crystal & system & theory & remark & E_vac − E_CBM [eV] \\
\hline
HfZrP2Cl2 & sheet & PBE & doubtful & 4.57 \\
In2SbBr & sheet & PBEsol & - & 3.53 \\
Mo2S3Se & sheet & MS2 & doubtful & 5.39 \\
ordered PbS0.5Se0.5 & sheet, +1% uniaxial strain in its plane, at right angles to a shortest lattice vector & PBEsol & doubtful & 3.13 \\
germanium monoselenide (GeSe) & sheet & r2SCAN & doubtful & 3.34 \\
Al2SeS & sheet & PBE & - & 4.00 \\
TlI & sheet, +3% biaxial strain in its plane & LAK & - & 2.37 \\
lead(II) selenide (PbSe) & sheet, on the lattice of SnSe & r2SCAN & - & 2.77 \\
HfSnS4 & sheet & PBE & - & 6.25 \\
BiSbS3 & sheet, -0.8% biaxial strain in its plane & PBE & doubtful & 5.23 \\
BiSbBr6 & sheet & HSE06@PBE & - & 3.88 \\
BiSbSe3 & sheet & HSE06@PBE & doubtful & 4.78 \\